Calculated properties

Crystal & Case & Functional & Density of states within about 0.2 eV of the Fermi level [states/eV per atom] \\
\hline
C54 TiSi₂ & (001) facet, 8.5 Å thick layer & DFT (PBEsol) & 0.776 \\